First-principles data

r2SCAN+rVV10 on r2SCAN geometries run on molybdenum (Mo) (Im-3m), cleavage along a (100) plane doped with Se at Mo sites, 2.52 Se atoms/nm² (1 per 4 primitive surface cells), charge-neutral supercell, cleaved between atomic layers 1.58 Å apart (remark: the same calculation in r2SCAN missed its lab check; r2SCAN probably overstates the clean faces' magnetism) finished: change in the relaxed work of separation per Se atom (its segregation energy from the crystal to the new surface, negative if it embrittles) = -3.25 eV, relative change in the relaxed work of separation (from the pure crystal's) = -17.5 %